DFT results

Within DFT-r2SCAN, orthorhombic Y2ZnGeO6 (Fddd) is found to have a total magnetic moment per atom of 0.00 Bohr magnetons per atom. The (111) surface of Li3TiN2 (Ia-3) was studied in DFT-r2SCAN, where its vacuum work function equals 2.72 eV. Within DFT-r2SCAN, a (010)-oriented surface of orthorhombic PdTiO4 (Pmn21) is found to have a specific surface energy of 1.02 J/m². Within r2SCAN+U, orthorhombic Li3NiMnGaMo2O8 (C222) is found to have a shear modulus G of 88 GPa and a Young modulus of 220 GPa.